DFT results

| Crystal | System | Theory | Remark | Result |
|---|---|---|---|---|
| the gas-phase ligand exchange Ir(acac)(CO)2 + SiH2Cl2 → IrH(CO)2 + SiHCl2OC(CH3)(CHC(CH3)(O)) | acac: acetylacetonate | PW6B95-D3(BJ)//ωB97X-D3(BJ) | not checked against measurements; the saddle lies below the separated products | activation enthalpy at 298 K relative to the separated reactants on the singlet surface 86.9 kJ mol⁻¹ |
| silylation channel of the gas-phase SiH₃N(CH₃)₂ + SiH₄ reaction leading to Si₂H₆ + HN(CH₃)₂ | - | ωB97M-V//ωB97X-D3(BJ) | not checked against measurements | activation enthalpy at 298 K relative to the separated reactants on the singlet surface 173.9 kJ mol⁻¹ |
| formation of W(SiH₃)₂(CO)₅ from W(CO)₅ and Si₂H₆ by gas-phase oxidative addition | - | PBE0-D3(BJ)//ωB97X-D3(BJ) (ωB97X-V for some structures) | the same calculation in ωB97M-V missed its lab check on activation energies | activation enthalpy at 298 K relative to the separated reactants on the singlet surface -26.3 kJ mol⁻¹ |
| silylation channel of the gas-phase SiCl₄ + SiHCl₃ reaction leading to Si₂Cl₆ + HCl | - | PBE0-D3(BJ)//ωB97X-D3(BJ) | not checked against measurements | activation enthalpy at 298 K relative to the separated reactants on the singlet surface 265.5 kJ mol⁻¹ |
| the gas-phase reaction Nb(OtBu)5 + H2O → Nb(OH)(OtBu)4 + tBuOH | - | r2SCAN-D4//PBE0-D3(BJ) | not checked against measurements; the saddle lies below the separated products; the reactants first form a complex; the barrier from the reactants' complex may be much higher | enthalpy of activation at 298 K (one step, relative to separated reactants) -28.3 kJ mol⁻¹ |
| the gas-phase reaction SiI3OCH(CH3)2 → CH3CHCH2 + SiI3OH | - | optB88-vdW//PBE0-D3(BJ) | the same calculation in ωB97M-V missed its lab check on main-group barriers | enthalpy barrier at 298 K for one step 185.1 kJ mol⁻¹ |
| gas-phase reaction CH3C(CH2)NC(CH3)NCCH2 → CH3C(CH2)NCCH2 + CH2CNH | - | rev-vdW-DF2//PBE0-D3(BJ) | the same calculation in ωB97M-V missed its lab check on main-group barriers | enthalpy barrier at 298 K for one step 207.5 kJ mol⁻¹ |
| gas-phase reaction SiMe3(OMe) + HF → SiMe3F + MeOH | - | ωB97M-V//PBE0-D3(BJ) | not checked against measurements; the barrier from the reactants' complex may be much higher | enthalpy of activation at 298 K (one step, relative to separated reactants) 65.9 kJ mol⁻¹; GTS − ΣG(separated reactants) at 298 K and 1 bar, one step 111 kJ mol⁻¹; GTS − ΣG(separated reactants) at 500 K and 1 bar, one step 142 kJ mol⁻¹; GTS − ΣG(separated reactants) at 700 K and 1 bar, one step 174 kJ mol⁻¹ |
| the gas-phase reaction GeH3(OEt) → GeH3(OH) + C2H4 | - | ωB97M(2)//PBE0-D3(BJ) | not checked against measurements | one-step enthalpic barrier at 298 K 263.6 kJ mol⁻¹ |
| the gas-phase reaction InCl2(O2CH) → InHCl2 + CO2 | - | ωB97M-V//PBE0-D3(BJ) | not checked against measurements | one-step enthalpic barrier at 298 K 161.7 kJ mol⁻¹; ΔG^‡ for one step at 298 K, 1 bar 160 kJ mol⁻¹; ΔG^‡ for one step at 500 K, 1 bar 158 kJ mol⁻¹; ΔG^‡ for one step at 700 K, 1 bar 157 kJ mol⁻¹ |
| the gas-phase reaction SiH3(CH2SiMe3) → SiH2 + SiMe4 | - | ωB97M-V//PBE0-D3(BJ) | this method missed its lab check | one-step enthalpic barrier at 298 K 291.5 kJ mol⁻¹; ΔG^‡ for one step at 298 K, 1 bar 292 kJ mol⁻¹; ΔG^‡ for one step at 500 K, 1 bar 291 kJ mol⁻¹; ΔG^‡ for one step at 700 K, 1 bar 291 kJ mol⁻¹ |
| gas-phase protolysis Cu(hfac)(vtms) + HCl → Cu(vtms)Cl + Hhfac | Hhfac: hexafluoroacetylacetone (enol), hfac: hexafluoroacetylacetonate, vtms: vinyltrimethylsilane, SiC5H12 | ωB97M-V//ωB97X-D3(BJ) | this method missed its lab check on activation energies; the saddle lies below the separated products | activation enthalpy at 298 K relative to the separated reactants on the singlet surface 0.8 kJ mol⁻¹ |
| gas-phase reaction GaMe2(NEt2) → GaMe2(NHEt) + C2H4 | - | PBE0-D3(BJ) | not checked against measurements | one-step enthalpic barrier at 298 K 272.4 kJ mol⁻¹; entropy of activation at 298 K and 1 bar (one step) -1 J/(mol K) |
| silylation channel of the gas-phase SiH₃N(CH₃)₂ + SiH₂Cl₂ reaction leading to SiH₃SiHCl₂ + HN(CH₃)₂ | - | PW6B95-D3(BJ)//ωB97X-D3(BJ) | not checked against measurements | activation enthalpy at 298 K relative to the separated reactants on the singlet surface 131.6 kJ mol⁻¹ |
| the gas-phase reaction Si(CH3)2(N(CH3)2)2 + SiH(OSiH3)3 → Si(CH3)2(N(CH3)2)(Si(OSiH3)3) + HN(CH3)2 | second reactant: a molecular model of a hydride; surface modeled: silica | ωB97M-V//ωB97X-D3(BJ) | not checked against measurements | activation enthalpy at 298 K relative to the separated reactants on the singlet surface 184.1 kJ mol⁻¹ |
| gas-phase reaction Si(NHiPr)(OMe)3 → SiH(OMe)3 + HN=CMe2 | - | r2SCAN-D4//PBE0-D3(BJ) | not checked against measurements | one-step enthalpic barrier at 298 K 282.0 kJ mol⁻¹ |
| gas-phase ligand-exchange reaction SiF₄ + BH₃ → SiHF₃ + BH₂F | - | PBE0-D3(BJ)//ωB97X-D3(BJ) | not checked against measurements | activation enthalpy at 298 K relative to the separated reactants on the singlet surface 46.2 kJ mol⁻¹ |
| the gas-phase ligand exchange RuF5 + SiH2Cl2 → RuHF4 + SiHCl2F | - | PW6B95-D3(BJ)//ωB97X-D3(BJ) | not checked against measurements | Δ‡H at 298 K (quartet path, vs. separated reactants) -53.6 kJ mol⁻¹ |
| gas-phase reaction Ge(OEt)4 + H2O → Ge(OH)(OEt)3 + EtOH | - | PBE0-D3(BJ) | not checked against measurements; the barrier from the reactants' complex may be much higher | enthalpy of activation at 298 K (one step, relative to separated reactants) 47.1 kJ mol⁻¹; activation entropy at 298 K and 1 bar for a single step, relative to separated reactants -165 J/(mol K) |
| the gas-phase reaction SnCl2 + H2O → SnCl(OH) + HCl | - | r2SCAN-D4//ωB97M-V | not checked against measurements; the saddle lies below the separated products; the barrier from the reactants' complex may be much higher | enthalpy of activation at 298 K (one step, relative to separated reactants) 15.3 kJ mol⁻¹ |
| gas-phase reaction CrO2Cl2 + HF → CrO2FCl + HCl | - | ωB97M(2)//PBE0-D3(BJ) | not checked against measurements; the barrier from the reactants' complex may be much higher | enthalpy of activation at 298 K (one step, relative to separated reactants) 60.2 kJ mol⁻¹ |
| gas-phase oxidative addition CoCp(CO) + CH3OH → CoH(CH3O)Cp(CO) | - | CCSD(T)//ωB97X-D3(BJ) | the same calculation in ωB97M-V missed its lab check on activation energies; its basis overbinds saddles with such heavy atoms, so the barrier is probably too low | activation enthalpy at 298 K relative to the separated reactants on the singlet surface 34.1 kJ mol⁻¹ |
| gas-phase reaction NiCl2 + SiH4 → NiHCl + SiH3Cl | - | r2SCAN-D4//PBE0-D3(BJ) | not checked against measurements; the saddle lies below the separated products; oxidative addition wasn't searched | enthalpy of activation at 298 K (one step, relative to separated reactants) 45.3 kJ mol⁻¹ |
| gas-phase reaction SiCl3(CH2CH2CH3) + SiF(OSiH3)3 → SiFCl2(CH2CH2CH3) + SiCl(OSiH3)3 | second reactant: a molecular model of a fluoride; surface modeled: silica | PBE0-D3(BJ)//ωB97X-D3(BJ) | not checked against measurements | activation enthalpy at 298 K relative to the separated reactants on the singlet surface 161.4 kJ mol⁻¹ |